Q: What does DFT (r2SCAN) give for Zn3Mn4Y2C3 [#15]?
A: The electron occupation of the 4d subshell per yttrium atom is 2.4, the centroid of the occupied Y 4d PDOS (EF = 0) is -2.81 eV, the electron occupation of the 3d subshell per manganese atom is 5.7, the centroid of the occupied Mn 3d PDOS (EF = 0) is -2.80 eV, the electron occupation of the 3d subshell per zinc atom is 10 and the centroid of the occupied Zn 3d PDOS (EF = 0) is -7.33 eV.